Computed values

| Crystal | Symmetry | System | Method | Remark | Result |
|---|---|---|---|---|---|
| TiTa2Se4 | C2/m | - | r2SCAN | - | volume 19.9 Å³ per atom |
| monoclinic PdSnSe<sub>3</sub> | No. 11 | atomically thin sheet, 1-layer slab | HSE06+D3(BJ) | - | work function 5.21 eV |
| orthorhombic Ca<sub>3</sub>Ag<sub>2</sub>Zn | No. 65 | Vac<sub>Ag</sub><sup>0</sup> center, 24 atoms/cell | r2SCAN+D4 | - | density of states within about 0.4 eV of the Fermi level 0.689 states/eV per atom |
| monoclinic ScSbSe<sub>3</sub> | No. 11 | atomically thin sheet, 1-layer slab | vdW-DF-cx | - | calculated smallest direct gap 1.048 eV |
| Ta3Mo | Pmma | (100) surface, 11.5 Å film | optPBE-vdW | - | work function 4.86 eV |
| trigonal Hf<sub>2</sub>SnS<sub>3</sub>Se<sub>3</sub> | No. 156 | Vac<sub>S</sub><sup>0</sup> center (site 2 of 3), 63-atom supercell, referenced to the pure elements | rVV10 | - | formation energy 1.68 eV |
| trigonal ordered Mg<sub>0.5</sub>Cd<sub>0.5</sub>Se | No. 156 | P<sub>Se</sub> center (site 5 of 6), 1 of 24 replaced | M05 | doubtful | calculated gap between filled and empty levels 1.655 eV |
| tetragonal hafnium monosulfide (110) | No. 109 | film thickness 13.1 Å | HISS | - | calculated band gap 0.43 eV |
| IrRh | R-3m | neutral Rh vacancy, 32-atom cell, Rh-rich | r2SCAN | doubtful | formation energy 1.70 eV |
| perovskite potassium tantalate | - | Pb<sub>K</sub> center, 1 of 8 replaced | r2SCAN | doubtful | substitution energy 2.64 eV |
| cubic YPtPdIn | No. 216 | Cu<sub>Pt</sub> center, 1 of 8 replaced | r2SCAN | - | substitution energy 1.51 eV |
| monoclinic YAgTeSe | No. 10 | - | r2SCAN | - | hole mass (harmonic mean over directions) 0.255 m_e; energy of mixing from YAgSe2 and YAgTe2 in the P-3m1 structure 11.23 meV/atom |